| compound | symmetry | method | result |
|---|---|---|---|
| Tb2Tl | Pmmn, #59 | DFT (r2SCAN) | number of electrons in occupied 5d states per Tb atom 2.1; normalized first moment of the occupied Tb 5d projected density of states about EF -1.45 eV; number of electrons in occupied 6s states per Tl atom 1.3; normalized first moment of the occupied Tl 6s projected density of states about EF -6.93 eV; number of electrons in occupied 6p states per Tl atom 2.5; normalized first moment of the occupied Tl 6p projected density of states about EF -1.67 eV |
| Hf4AuGa3 | Pmm2, #25 | DFT (r2SCAN) | number of electrons in occupied 5d states per Hf atom 3.0; normalized first moment of the occupied Hf 5d projected density of states about EF -2.01 eV; number of electrons in occupied 5d states per Au atom 9.4; normalized first moment of the occupied Au 5d projected density of states about EF -5.78 eV; number of electrons in occupied 4s states per Ga atom 1.1; normalized first moment of the occupied Ga 4s projected density of states about EF -6.96 eV |